Computed values

Task: estimate the HSE06 ΔSCF on r2SCAN+rVV10 geometries result for a C atom (bonded to 2 H and 2 C; one of 2 alike) of intact adsorbed BuNH2 on dimerized Si(100) (2×1) with a monolayer of Cl, one on each dimer atom (coverage 0.85 per nm²).
Answer: C 1s core-level binding energy (CLBE, from the surface's pre-adsorption vacuum level, aligned to one measured peak) 290.86 eV

Task: estimate the rev-vdW-DF2 result for dissociation of adsorbed CH₂CH into C₂H₂* and H* on Al-terminated Al₃Ti(110) (remark: not checked against measurements).
Answer: reaction energy E_rxn, non-interacting separate adsorbates -0.06 eV